First-principles data

Formula & Space group & Functional & Calculated VBM–CBM gap [eV] \\
\hline
TlYIn$_2$Br$_6$ & R3, rhombohedral & HSE06 & 3.57 \\
PaOSI & R3m, rhombohedral & HSE06 & 1.68 \\
Cs2RbK3F6 & C2/m & HSE06 & 7.70 \\
AgCu$_2$HS$_2$O$_{10}$ & C2/m, monoclinic & r2SCAN & 0.54 \\